We ran r2SCAN (VASP) on Bi substituting for As at an intrinsic stacking fault (ISF) on (111) in cubic gallium arsenide (GaAs) [No. 216] (net charge 0 e) and found that its Bader charge of Bi (on the site nearest the fault plane) is -0.3 e, its shortest Bi-Ga distance (on the site nearest the fault plane) is 2.643 Å, its displacement of Bi off its site (on the site nearest the fault plane) is 0.02 Å, its Bader charge of Bi (far from the fault) is -0.3 e, its shortest Bi-Ga distance (far from the fault) is 2.638 Å and its displacement of Bi off its site (far from the fault) is 0.00 Å.
We ran r2SCAN on interstitially incorporated Bi in amorphous Al2O3 (charge: +1, configurational average over supercells) (remark: a learned potential made the glass) and found that its Bader charge of Bi (at the transition state of migration) is 0.70 e, its net spin moment (at the transition state of migration) is 0 μB, its distance from Bi to its nearest atom (at the transition state of migration) is 2.24 Å and its strain energy of the glass (at the transition state of migration) is 6.00 eV.
We ran r2SCAN+rVV10 on one Bi atom on substrate-free monolayer 1H-WSe2 with an isolated O_Se point defect in the top Se sublayer (landing site when arriving from above) and found that its Bader charge of Bi is 0.13 e, its Hirshfeld moment of Bi is 2.58 μB, its net spin moment is 3 μB and its shortest Bi-O distance is 3.09 Å.
We ran r2SCAN on an Bi atom occupying an W site in amorphous W2N (mean of the per-site values) (remark: a learned potential made the glass) and found that its Bader charge of Bi is -0.15 e, its Bader volume of Bi is 19.9 Å³, its magnetic moment of Bi is 0.0 μB and its distance from Bi to its nearest atom is 2.62 Å.